[r²SCAN] orthorhombic ZnBa2O2Cl2(100) slab (Cmce): ionisation potential from a semi-local functional = 5.56 eV, depth of the conduction band minimum below the vacuum level in semilocal DFT = 2.00 eV
[r²SCAN] cubic K12SiTe3F10(110) slab (Im-3m): ionisation potential from a semi-local functional = 2.62 eV, depth of the conduction band minimum below the vacuum level in semilocal DFT = -0.52 eV
[r²SCAN+rVV10] Bi2Mo5O18 (C2), (001) surface: ionisation potential from a semi-local functional = 9.21 eV, depth of the conduction band minimum below the vacuum level in semilocal DFT = 6.62 eV
[r²SCAN+rVV10] orthorhombic cadmium hydroxyfluoride(100) slab (Pnma): ionisation potential from a semi-local functional = 6.94 eV, depth of the conduction band minimum below the vacuum level in semilocal DFT = 4.46 eV
[r²SCAN] hexagonal LiKO(10-11) slab (P63/mmc): ionisation potential from a semi-local functional = 2.04 eV, depth of the conduction band minimum below the vacuum level in semilocal DFT = -1.23 eV
[r²SCAN+rVV10] Sr3Bi8CdO24 (P-31m), (0001) surface: ionisation potential from a semi-local functional = 8.16 eV, depth of the conduction band minimum below the vacuum level in semilocal DFT = 6.86 eV
[r²SCAN+rVV10] CaBi2O6 (P-31m), (0001) surface: ionisation potential from a semi-local functional = 6.40 eV, depth of the conduction band minimum below the vacuum level in semilocal DFT = 4.80 eV
[r²SCAN+rVV10] orthorhombic MgRb2SiTe2Se2(010) slab (Fmm2): ionisation potential from a semi-local functional = 3.61 eV, depth of the conduction band minimum below the vacuum level in semilocal DFT = 1.46 eV
[r²SCAN] monoclinic Ta3Y2NdO12(010) slab (C2/c), against: SiC (remark: 4f levels left out): ionisation potential from a semi-local functional = 7.69 eV, depth of the conduction band minimum below the vacuum level in semilocal DFT = 3.08 eV
[r²SCAN+rVV10] monoclinic CsSi3BP4(001) slab (P21/m), against: Si: ionisation potential from a semi-local functional = 1.54 eV, depth of the conduction band minimum below the vacuum level in semilocal DFT = -0.12 eV
[r²SCAN+rVV10] triclinic lithium hexafluorobismuthate(001) slab (P-1): ionisation potential from a semi-local functional = 11.10 eV, depth of the conduction band minimum below the vacuum level in semilocal DFT = 8.43 eV
[r²SCAN+rVV10] monoclinic AlLiP2S6(001) slab (C2): ionisation potential from a semi-local functional = 6.72 eV, depth of the conduction band minimum below the vacuum level in semilocal DFT = 3.69 eV
[r²SCAN+rVV10] rhombohedral HgSnB2O6(0001) slab (R-3) (remark: about 1.1 eV more on a face of like energy): ionisation potential from a semi-local functional = 6.50 eV, depth of the conduction band minimum below the vacuum level in semilocal DFT = 4.10 eV
[r²SCAN+rVV10] orthorhombic ordered Mg0.5Zn0.5O(010) slab (Pmc21), atoms: as cut: ionisation potential from a semi-local functional = 6.06 eV, depth of the conduction band minimum below the vacuum level in semilocal DFT = 3.44 eV
[r²SCAN+rVV10] Zn2ReAs3O13 (P-3), (0001) surface: ionisation potential from a semi-local functional = 9.35 eV, depth of the conduction band minimum below the vacuum level in semilocal DFT = 6.55 eV
[r²SCAN+rVV10] triclinic Mg3Si4O12(001) slab (P-1): ionisation potential from a semi-local functional = 7.86 eV, depth of the conduction band minimum below the vacuum level in semilocal DFT = 3.96 eV